H-passivated Si(001)-(2×1) with −3.0% biaxial in-plane strain, reaction SiH4(g) + H* → SiH3* + H2(g) (exchange with a surface group; the molecule's Si atom gives one of its own H atoms to the leaving group, and takes the surface's) at a surface Si atom, 2.22 nm² cell by transition-state theory on HSE06-D3(BJ)//r²SCAN+rVV10 (remark: not checked against measurements) -> log10 of the rate in s⁻¹ per unoccupied site for gas-phase reactant at 1 Torr crossing the barrier at 400 °C -10.8, log10 of the rate in s⁻¹ per unoccupied site for gas-phase reactant at 1 Torr crossing the barrier at 600 °C -6.9, log10 of the rate in s⁻¹ per unoccupied site for gas-phase reactant at 1 Torr crossing the barrier at 800 °C -4.5, log10 of the rate in s⁻¹ per unoccupied site for gas-phase reactant at 1 Torr crossing the barrier at 1000 °C -2.7, log10 k (s⁻¹) for barrier crossing from the adsorbed state, 400 °C -3.6